Computed values

A palladium dopant on a nickel site in ClHNiO (#8) (1 of 9 replaced) was studied in HSE06 (remark: doubtful: it includes the strain energy of another functional's geometry), where its substitution energy equals 2.6 eV. Within r²SCAN, the (1 0 0) surface plane of Cu7GaSi2 (copper gallium silicide) (#139) (4.0 Å thick film) (remark: doubtful) is found to have a WF of 4.6 eV. Hf3Ti2Ge3 (hafnium titanium germanide) (#193) was studied in PBEsol, where its N(E) within ~0.4 eV of E_F equals 0.555 states/eV per atom. The neutral palladium vacancy in intermetallic MnPd3 (#194) (cell size N_atoms = 24) was studied in PBEsol, where its N(E) within ~0.4 eV of E_F equals 1.025 states/eV per atom, its spin polarisation of the electronic states near the Fermi level equals 16.01 %, its total spin magnetic moment of the cell equals 27.77 μ_B and its largest on-site spin moment equals 3.986 μ_B.